hydroxylated m-ZrO₂(1̄11) at a bridging OH coverage of 4.5 nm⁻², surface O atom (bonded to 3 Zr, and to Si of the adsorbate; 0.7 Å below the adsorbate-free surface's top heavy atom) beside reacted SiH2Cl2 (split into SiH2 (on O) and 2 × Cl (on Zr)), θ = 0.75 nm⁻² by r2SCAN+rVV10 (remark: other products may be lower) → shortest O–Zr bond 2.23 Å, longest O-Zr bond distance 2.57 Å, d(O–Si_ads) 1.66 Å